| Compound | System | Functional | Remark | Result |
|---|---|---|---|---|
| polar orthorhombic (Pca21) HfO2 with V on 12.5% of the cation sites and compensating vacancies on 3.12% of the cation sites | stress-free, one quasi-random Hf27V4O64 cell, lowest unconstrained path found for polarization reversal in 32 formula units | HSE06 on r2SCAN+rVV10 geometries | not checked against measurements | transition-state energy for polarization switching, relative to the initial polar state 19.8 meV per formula unit |
| bare (0001) face of ruthenium | reaction MoO2Cl2 → MoOCl2* + O* at a full inhibitor layer of butanethiol (bound by BuSH → C4H9S* + ½ H2; 5.7 per nm²), slab cell with a surface area of 1.57 nm² | r2SCAN+rVV10 | the inhibitors move aside, over an unknown barrier | reacting Mo···O separation at the transition state 2.34 angstrom; reacting Mo···Ru separation at the transition state 2.56 angstrom; reacting O···Ru separation at the transition state 2.06 angstrom |
| CNCO* → CN* + CO* on Co(0001) | - | rev-vdW-DF2 | - | N-C bond length in the transition state (breaking bond) 1.66 angstrom; magnitude of the imaginary frequency at the transition state in the rigid-slab approximation 366 1/cm; net QTAIM charge on the adsorbate in the transition state -1.06 e; ZPE correction to Ea,fwd -0.11 eV |
| ZrO2 (amorphous) | reaction Zr-O + H2 → Zr-H + H-O of one molecule with one Zr-O bond, single typical site: bond length 2.13 Å, Zr under attack with 6 O neighbors, departing O with 3 Zr neighbors and angles to the bond of 110° and 143° | r2SCAN+rVV10 | not checked against measurements; a learned potential made the glass; other bonds change too; the search is unsure in glasses with a metal | energy of the pre-reaction complex relative to the gas-phase molecule and the bare glass 1.48 eV |
| Si40O40N18C10H14 model of amorphous SiOCN with 11 at.% hydrogen | one NO molecule, site of lowest insertion energy in one supercell, nearest atom of the unperturbed glass 3 Å from its center, tightest contact O–H 2.45 Å | r2SCAN+rVV10 | not checked against measurements; the glass is a bond-switching model; the search can miss sites where the gas takes an electron or reacts | solution energy (relative to the free gas, negative if bound) -0.38 eV; zero-point energy correction to the solution energy 0.02 eV |
| zinc-blende ZnTe | Ru_i defect | r2SCAN+rVV10 with HSE06 band edges | a lower state may be missing | zero-phonon energy for electron capture at a centre of charge +1 1.56 eV; reorganisation energy λ for electron capture by a centre of charge +1 0.29 eV; average phonon energy for electron capture in charge state +1 15 meV; lower bound on the Huang–Rhys factor S for electron capture in charge state +1 19.9; classical barrier for nonradiative electron capture in the +1 charge state 1.36 eV; 300 K emission peak width (FWHM) for capture of a CBM electron by the +1 charge state 0.29 eV |
| one V atom on free-standing monolayer 1H-MoSe2 with two Se vacancies, one in each face and as close as they can be | - | rev-vdW-DF2 on r2SCAN+rVV10 geometries | the same calculation in r2SCAN+rVV10 missed its lab check | Eb at the lowest-energy site, relative to the free atom (positive = bound) 4.13 eV; energy at the penetration transition state, referenced to the free atom -2.77 eV; most favorable site energy, adatom on the perfect sheet as reference -1.97 eV; relative energy of the pass-through transition state (zero: adatom on pristine sheet) -0.61 eV |
| oxygen vacancy in amorphous Ga–Zn–O (Ga:Zn = 5:1) | N = 174 atoms, sample 8 | HISS + transition-state theory with r2SCAN prefactors | a learned potential made the glass; not checked against measurements | Ea of defect diffusion in charge state +2, 100–400 °C 1.88 eV; log10 of the diffusion pre-exponential factor D0 in cm²/s, charge state +2, 100 to 400 °C -1.4 |
| monoclinic (P21/c) Hf0.5Zr0.5O2 with Al on 12.5% of cation sites and F on 6.25% of anion sites | fully relaxed, single Hf14Zr14Al4O60F4 SQS | LDA | not checked against measurements; a more distorted form of the stress-free polar phase is lower | E − E_Pca2_1 -47.1 meV per formula unit |
| monoclinic hafnium oxide | Cu_i–Si_Hf, charge state +3, C1 symmetry | HSE06 at r2SCAN's lattice | - | shortest Si–O bond length at the defect 1.652 angstrom |
| β-Si3N4(0001) surface terminated with 6.0 NH2 and 6.0 NH per nm² | band of the scissor of NH2 bonded to Si (6 modes per cell) at the reacting site before the step N-MoF5* + N2H4 → N-MoF4(NHNH2)* + HF (earlier: MoF6 binds at N-H and loses F as HF; one surface proton had also moved), A_cell = 1.5 nm² | r2SCAN+rVV10 | such values missed their lab check in r2SCAN+rVV10 | harmonic band position averaged over modes with intensities as weights 1550 1/cm; harmonic frequency with H replaced by D 1158 1/cm |
| amorphous In-Ga-Zn-O (In:Ga:Zn = 1:1:2) | O atom (bonded to 2 Ga and 1 Zn; 3.11 Å from the defect) at an O vacancy (charge 0; the missing O was bonded to 2 Ga and 1 Zn; nearest metals Ga at 1.5 Å, Ga at 1.8 Å, Ga at 3.2 Å, Zn at 3.3 Å and Zn at 3.4 Å) | r2SCAN | not checked against measurements; a learned potential made the glass; includes a lasting rearrangement of the glass; with the core hole its sign may differ | initial-state O 1s core-level shift (CLS) from the mean O binding energy in the defect-free film 0.07 eV; O 1s binding energy shift in the initial-state approximation, relative to the same atom without the defect -0.24 eV |
| pyrrole adsorbed on α-cristobalite SiO2(101) with 4.9 single silanols per nm² | not dissociated, surface concentration 0.61E14 cm-2 | ωB97M-V//r2SCAN+rVV10 | the same calculation in r2SCAN+rVV10 missed its lab check | adsorbate binding energy Eb (more negative = stronger binding) -0.75 eV |
| isolated neutral N–Ge diatomic system | lowest-lying state found, measured from the free-atom dissociation limit | scalar-relativistic CCSD(T) | not checked against measurements | interatomic potential energy U(r) at r = 0.9 Å 54.76 eV; interatomic potential energy U(r) at r = 1 Å 31.42 eV; interatomic potential energy U(r) at r = 1.1 Å 16.56 eV; interatomic potential energy U(r) at r = 1.2 Å 7.364 eV; interatomic potential energy U(r) at r = 1.3 Å 1.883 eV; interatomic potential energy U(r) at r = 1.4 Å -1.207 eV |
| P at the Σ9 (221)[1-10] symmetric tilt boundary in face-centred cubic Cu | substitutional at Cu site, 2.61 solute atoms/nm² | r2SCAN + Landauer transport | this method missed its lab check on pure metals' clean boundaries; may not be converged | ΔRA relative to the clean boundary 0.158 fΩ m²; specific resistance 0.408 fΩ m²; average probability of electron reflection 31.7 %; conductance per area from the Landauer formula 0.7775 ×10¹⁵ S/m² |
| CoCl2(10-14) facet | reaction Co(HCOO)2* → Co vacancy + Co(HCOO)2(g) at a top Co atom (originally bonded to 5 Cl), A = 1.49 nm² per surface cell | HSE06-D3(BJ)//r2SCAN+rVV10 | not checked against measurements | energy required for desorption of the etch product 2.69 eV |